## C$_{18}$H$_{12}$CuN$_{6}$S$_{4}$ (space group P$\bar{1}$)
r2SCAN+rVV10 shifted to the HSE06 gap results
refractive index at 589 nm (at 35° from a): 1.64
refractive index at 589 nm (at 55° from b): 1.99
refractive index at 589 nm (at 19° from c): 2.33

## Co$_{2}$InTi (space group P4/mmm)
r2SCAN results
shear modulus: 84.7 GPa
Young's modulus: 211 GPa
Poisson ratio: 0.25
density: 8.18 g/cm³
hydrostatic bulk modulus: 138 GPa
universal anisotropy index: 0.11

## As$_{2}$CaNa$_{2}$Zn (space group Pmc2$_{1}$)
r2SCAN results
r2SCAN gap without the coupling: 0.73 eV

## Cr$_{2}$MnMoO$_{8}$ (space group Cmmm)
r2SCAN+U results
field gradient Vzz (Mn): -2.81 ×10²¹ V/m²
field gradient's asymmetry (Mn): 0.67
quadrupole coupling size (Mn): 22.4 MHz
highest NQR line (Mn): 6.27 MHz
field gradient Vzz (Cr): -3.06 ×10²¹ V/m²
field gradient's asymmetry (Cr): 0.52